{"compound": "MgPd6Zn5", "space_group": "Cmmm", "system": "neutral Mg-on-Zn antisite (site 3 of 3), 36-atom cell, from the pure elements", "method": "r2SCAN+SOC", "remark": "doubtful: it includes the strain energy of another functional's geometry", "formation enthalpy [eV]": -0.27}